Calculated properties

Task: estimate the r²SCAN result for ordered Hf₀.₅Ti₀.₅ZrO (P1, #1) (at a pressure of 3 GPa).
Answer: longest Zr bond length in the first coordination shell 2.362 angstrom and (V − V0)/V0 -1.627 %

Q: What does PBEsol give for CsF₆RbSn (P312, #149)?
A: The formation energy per atom is -2.75 eV atom⁻¹.

Task: estimate the PBEsol+DMFT result for AuMn₃N (P4̄m2, #115).
Answer: maximum long-time d-shell magnetic moment in the paramagnetic phase 3.172 μB and maximum instantaneous local moment of a d shell 3.420 μB

Task: estimate the v2-sregTM result for CoNiP₄W₂ (P3̄m1, #164).
Answer: N(E) within ~0.2 eV of EF 0.321 states/eV per atom